{"formula": "rhombohedral RbYSe2", "sg": "R-3m", "xc": "r2SCAN+rVV10", "volume [Å³ per atom]": 30.2}
{"formula": "monoclinic ZrSnO4", "sg": "P2/c", "xc": "r2SCAN0", "volume [Å³ per atom]": 12.0}
{"formula": "trirutile copper(II) tantalate", "xc": "r2SCAN", "volume [Å³ per atom]": 11.3}
{"formula": "orthorhombic Li2MgSnS4", "sg": "Pmn21", "xc": "r2SCAN+rVV10", "volume [Å³ per atom]": 21.9}